DFT results

Formula; System; Method; Remark; Incorporation energy of ½N2 into the O vacancy (initial charge 0, final charge -1, Fermi energy at the CBM, negative if exothermic) [eV]; Incorporation energy of ½N2 into the O vacancy (initial charge +2, final charge -1, Fermi energy at the CBM, negative if exothermic) [eV]
nitrogen substituting for oxygen in amorphous InGaZnO4 generated with a cooling rate of 270 K/ps; on a fourfold-coordinated O site with Zn (1.89, 1.95, 2.10 Å) and In (2.17 Å) neighbors in the pristine host; r²SCAN; "a learned potential made the glass; not checked against measurements, and a related check on crystals missed; one site in one model"; 0.07; -0.13